Formula, Space group, Case, Theory, Remark, Substitution energy E_sub [eV]
cubic ordered Al0.25Ga0.75Sb, #215, "Zn dopant on an Al site, 1 out of 4", GGA-PBE, doubtful, 0.26
Ga5AlN3P3, P3m1, "C substituting for N (next to 3 Al and 1 Ga), 1 in 9", GGA-PBEsol, doubtful, 2.11
gamma-Si3N4, #227, "Al dopant on a Si site (4-fold site), 1 out of 12", SevenNet-l3i5 (machine-learned potential), -, 0.27
trigonal strontium aluminum silicide SrAl2Si2, #164, "Ga dopant on a Si site, 1 out of 12", SevenNet-l3i5 (machine-learned potential), -, 0.29
SnGe2SeTe2, P3m1, "Cl substituting for Se, 1 in 4", PET-OMat-S (machine-learned potential), -, -0.20
rhombohedral tantalum vanadium carbide TaVC2, #166, "Zr dopant on a Ta site, 1 out of 7", GGA-PBEsol, -, -0.25
tetragonal gallium bismuth selenide Ga2BiSe4, #126, "Zn dopant on a Ga site (site 1 of 2), 1 out of 8", r²SCAN, -, 1.20
tetragonal SrAl4 intermetallic, #139, "Ba dopant on a Sr site, 1 out of 5", AM05, doubtful: it includes the strain energy of another functional's geometry, -0.14
HfZrTaSe6, -, "I substituting for Se (next to 2 Ta and 1 Zr) in a sheet, 1 in 18", GGA-PBEsol, -, -0.03
rhombohedral InGaAsSb, #160, "Hg dopant on an In site, 1 out of 7", PBE+D3(BJ), doubtful: it includes the strain energy of another functional's geometry, 0.94
In2Ga4P3Sb3, Pmm2, "Sn substituting for In, 1 in 4", MACE-MPA-0 (machine-learned potential), -, 0.23
Ga6AsN5, P31m, "Pb substituting for Ga (site 2 of 3), 1 in 18", MACE-MPA-0+D3(BJ) (machine-learned potential), -, 2.56
tetragonal InB2P2As, #119, "C dopant on a P site, 1 out of 10", WC, doubtful: it includes the strain energy of another functional's geometry, 1.40
NbTi3C4, R-3m, "Cl substituting for C (next to 6 Ti), 1 in 16", GGA-PBE, -, 0.87
zinc blende GaN, -, "Se dopant on a N site, 1 out of 16", SevenNet-l3i5+D3(BJ) (machine-learned potential), -, 2.21
trigonal In3La3TlGa2 intermetallic, #143, "Ge dopant on a Ga site (next to 3 In and 6 La), 1 out of 6", PET-OMat-S (machine-learned potential), -, -0.30
monoclinic ordered K0.2Na0.8Cl, #12, "Cd dopant on a Na site (site 1 of 2), 1 out of 12", GGA-PBE, doubtful: it relaxed to a cell whose proportions differ from the given one's by over 8%, 3.16
monoclinic ordered Si2.5Ge1.5C, #8, "As dopant on a Ge site (site 2 of 3), 1 out of 9", GGA-PBEsol, -, -0.08
VNbS4, P-6m2, "Ti substituting for V, 1 in 4", PBE+D3(BJ), -, -0.81
tetragonal ZrOS, #129, "Sc dopant on a Zr site, 1 out of 8", DFT-LDA, doubtful: it includes the strain energy of another functional's geometry, 0.97
rhombohedral SnGe3Si2N8, #160, "Al dopant on a Si site (6-fold site), 1 out of 4", PBEsol+D3(BJ), doubtful: it includes the strain energy of another functional's geometry, 1.16
NbZrO4, P-4m2, "In substituting for Nb, under -2.4% of biaxial strain in the (001) plane, 1 in 4", GGA-PBEsol, -, 0.92
monoclinic CaMgC2N4, #12, "Na dopant on a Ca site, 1 out of 4", GGA-PBEsol, -, 3.81
rhombohedral InAlPAs, #160, "Se dopant on an As site, 1 out of 7", GGA-PBEsol, doubtful: it includes the strain energy of another functional's geometry, 0.35